## Cu(P(CH3)3)(acac) adsorbed on Cu(111), acac: acetylacetonate
optB88-vdW//rev-vdW-DF2 results
remark: the same calculation in rev-vdW-DF2 missed its lab check
adsorption energy ΔE_ads (exothermic negative): -2.01 eV
E_f [Cu(s)/CH4(g)/H2O(g)/PH3(g)/H2(g) references]: 4.81 eV

## H-adatom-decorated Nb_W in isolated 1L 2H-WSe2
rev-vdW-DF2 results
equilibrium charge state at midgap: 0.00 e

## monoclinic HfO2 (-111) surface after fluorination (18.3 × 10¹⁴ F atoms/cm²), surface F atom (bonded to Hf, and to Al of the adsorbate; 0.1 Å above the adsorbate-free surface's top heavy atom; one of 2 alike) beside reacted AlMe3 (split into CH3Al (on F) and C2H6 (with no bond to the surface)), coverage 0.76 per nm²
r²SCAN ΔSCF on r²SCAN+rVV10 geometries results
remark: its lab check passed, but had no case like this; the surface is metastable, as it has a lower form; other products may be lower
F 1s core-level binding energy (CLBE, from the surface's pre-adsorption vacuum level, aligned to one measured peak): 693.94 eV

## cubic GaP, Sb substitutional on Ga (Sb_Ga)
HSE results
trap level E_t − E_v (+2/+1): 1.04 eV
trap depth E_c − E_t (+2/+1): 1.22 eV
trap level E_t − E_v (+1/0): 1.35 eV
trap depth E_c − E_t (+1/0): 0.91 eV